Calculated properties

r2SCAN with HSE06 band edges predicts that a vacant oxygen site in Y2Mo4O15 [P2_1/c, monoclinic] (Wyckoff 4e, fractional coordinates (0.28, 0.65, 0.08), defect formation energy minimized over allowed chemical potentials) (remark: further charges may be stable) has a ΔHf (EF = E_VBM + Eg/2) of 0.23 eV.